## the gas-phase dissociation GaMe(NiPr2)⁺ → GaMe⁺ + NiPr2
ωB97M-V//ωB97X-D3(BJ) results
remark: not checked against measurements
dissociation energy at 0 K: 3.80 eV

## Si(111) with every top Si atom bearing a single F, etch step (*Si)3Si• + COF2(g) → (*Si)3SiF + COF(g) (the dangling bond taking F from COF2), 1.15 nm² slab cell
rev-vdW-DF2//r2SCAN+rVV10 results
remark: r2SCAN+rVV10 missed its lab check on barriers; semilocal DFT tends to lower or remove radicals' barriers
ΔE‡ relative to the adsorbed state: 0.96 eV
transition-state energy vs. reactants at infinite separation: 0.73 eV
backward barrier from the adsorbed product state: 1.24 eV
overall activation barrier including product desorption (maximum energy increase from any state to a subsequent one): 0.96 eV

## gaseous SnF2Br2, name: dibromodifluorotin
ωB97M-V//ωB97X-D3(BJ) results
Br 4p character of the vertically ionized orbital: 99 %
rms radius of the hole orbital for vertical ionization: 2.4 Å

## gas-phase dissociative ionization e⁻ + OEt → MeCHO + H⁺ + 2 e⁻, parent molecule: ethoxyl radical
ωB97M-V//ωB97X-D3(BJ) results
remark: not checked against measurements; a structure keeps a stray imaginary mode
thermochemical threshold E<sub>th</sub>(0 K): 14.17 eV

## the gas-phase reaction Al(OH)3 → Al(OH)2 + OH
CCSD(T)//PBE0-D3(BJ) results
remark: not checked against measurements
DH_298 (bond dissociation enthalpy): 540.9 kJ mol⁻¹

## α-cristobalite SiO<sub>2</sub>(101) surface with a single-silanol density of 4.9 nm⁻², reaction O-H* + SiMe3(NEt2) → O-SiMe2(NEt2)* + CH4 (first ligand exchange), in-plane supercell area 1.63 nm²
r2SCAN+rVV10 results
remark: not checked against measurements
adsorption energy before reaction (negative if bound): -0.98 eV
ΔE<sub>rxn</sub> from the separated reactants to the separated products: -1.85 eV
best-site reaction energy including product desorption, from separated reactants to separated products (best of the sites found): -2.09 eV
reaction energy excluding product desorption (separated reactants to adsorbed products): -2.07 eV
E<sub>des</sub> (product): 0.22 eV

## SiH<sub>4</sub> on H-terminated diamond(100)-(2×1), one H per dimer atom, molecular adsorption, coverage 0.99 nm⁻²
RPBE-D3//r2SCAN+rVV10 results
remark: not checked against measurements
binding energy to the surface (negative if bound): -0.16 eV

## Hf + W system (two neutral atoms in free space), lowest-energy electronic solution found, vs. two non-interacting atoms
scalar-relativistic ωB97M-V results
remark: not checked against measurements; lacks spin-orbit coupling, which matters here
interatomic potential energy U(r) at r = 1.8 Å: 1.691 eV
interatomic potential energy U(r) at r = 2 Å: -1.364 eV
interatomic potential energy U(r) at r = 2.2 Å: -2.142 eV